Ti<sub>3</sub>NTe (Cmcm, #63), neutral interstitial H atom (H<sub>i</sub>), 30-atom cell, chemical potentials of the pure elements
functional: DFT-r2SCAN
formation energy: -0.37 eV

Co<sub>2</sub>GdSi<sub>2</sub> (I4/mmm, #139), neutral interstitial N atom (N<sub>i</sub>), 40-atom cell, chemical potentials of the pure elements
functional: PET-OMat-S (machine-learned potential)
formation energy: -0.52 eV

ThCr2Si2-type LaCo2Si2 (I4/mmm), neutral Si vacancy, 25-atom cell, from the pure elements
functional: AM05
remark: doubtful: it includes the strain energy of another functional's geometry
formation energy: 3.83 eV

ordered Si<sub>0.5</sub>Ge<sub>0.5</sub> (P4<sub>1</sub>22, #91), neutral Si-on-Ge antisite (SiGe), Si-rich limit, 64-atom supercell
functional: DFT-PBEsol
formation energy: 0.02 eV